chalcopyrite CdSnP2: calculated and measured properties

Band gap: calculated: mBJ 1.19 eV; GLLB-SC 1.05 eV; r2SCANh 1.28 eV; PBE 0.25 eV; PBEsol 0.36 eV; HISS 1.58 eV; GW (G0W0 from r2SCAN) 1.17 eV; B3LYP 1.09 eV; r2SCAN+rVV10, corrected for spin-orbit coupling 0.81 eV; B1WC 1.14 eV; r2SCAN 0.78 eV; HSE06 1.17 eV; DD-r2SCANH with spin-orbit coupling 1.20 eV; PBE0 1.78 eV | measured: 1.17 eV (chalcopyrite, direct, lowest interband transition A); 1.2 eV; 1.16 eV (chalcopyrite, 300 K, direct, undoped)